Calculated properties

rev-vdW-DF2 on r2SCAN+rVV10 geometries gives one Li atom on a free-standing 1H-WS<sub>2</sub> sheet with an O impurity on one S site of the upper surface (remark: the same calculation in r2SCAN+rVV10 missed its lab check) an E<sub>bind</sub> at the most favourable binding site, free-atom reference, positive when bound of 1.67 eV, a penetration transition-state energy vs. free atom of 3.80 eV, an energy at the most stable site relative to an adatom on the pristine sheet of -0.38 eV and a relative energy of the pass-through transition state (zero: adatom on pristine sheet) of 5.09 eV.

ωB97X-D3(BJ) predicts that the transition state of the gas-phase addition MoO2Cl2 + Si2H6 → MoO(SiH3O)(SiH3)Cl2 (singlet path) has an interatomic distance of the Si–Si bond undergoing cleavage of 2.63 Å, a Mayer bond order (MBO) of the Si–Si bond being broken of 0.49, a r(Mo–Si) for the bond being formed of 2.73 Å, a MBO(Mo···Si) for the bond being formed of 0.55, a r(Si–O) for the bond being formed of 2.05 Å and a MBO(Si···O) for the bond being formed of 0.46.

TASK gives V_O with 2 N substituting for 2 adjacent O, near the amorphous HfO<sub>2</sub>/amorphous In<sub>2</sub>O<sub>3</sub> interface (1.3 Å into the amorphous In2O3 from interface 1) (remark: one site in one model; a metastable level in HSE06; the glass itself may hold the carrier; a nearby site is lower; a lower state of another sort isn't counted; the same calculation in HSE06 missed its lab check) a thermodynamic transition level ε(+4/+3) relative to the valence band maximum of amorphous In<sub>2</sub>O<sub>3</sub> of 0.86 eV.

rev-vdW-DF2 predicts that SiIOH(ads) → SiOH(ads) + I(ads) on hexagonal MoSi<sub>2</sub>(10-11) (Si termination) (remark: not checked against measurements; the surface itself rearranges) has a reaction energy with each species adsorbed separately of -0.47 eV.